Task: estimate the transition-state theory on HSE06-D3(BJ)//r²SCAN+rVV10 with a CCSD(T) cluster correction result for the etch step (*O)SiF3 + *Si-F → *O-*Si + SiF4(g) (SiF4 leaving, with a neighbour's F; once the site has reacted with 2 HF) on a-SiO2 surface at a coverage of 4.1 F nm⁻² (reaction site: Si, initial bonds to F: 1.56, 1.57 and 1.57 Å, to O: 1.60 Å, bond broken: 1.60 Å, cell area: 1.45 nm²) (remark: r2SCAN+rVV10 missed its lab check on barriers; one patch of a glass that a learned potential made; one site of one small amorphous model; the surface is metastable, as it has a lower form).
Answer: log10 of the rate constant of crossing the barrier in s⁻¹ (25 °C) -49.3, log10 of the rate constant of crossing the barrier in s⁻¹ (250 °C) -23.3 and log10 of the rate constant of crossing the barrier in s⁻¹ (600 °C) -9.5